First-principles data

Compound & System & Theory & Remark & Vertical level above valence band of Ge (charge -3 to -4) [eV] & Relaxation energy after the vertical transition (charge -3 to -4) [eV] & Vertical level above valence band of Ge (charge -4 to -3) [eV] & Relaxation energy after the vertical transition (charge -4 to -3) [eV] & Mass-weighted displacement ΔQ between the charge states (-3/-4) [amu^½ Å] \\
\hline
Ge vacancy defect near the (001) Ge/SiO₂ interface & 3.4 Å into the Ge from interface 1, at a site bonded to 4 Ge & HSE06 & one site in one model; one charge is only metastable; not converged with the cell's size; this method missed its lab check & 1.21 & 0.15 & 1.00 & 0.06 & 2.4 \\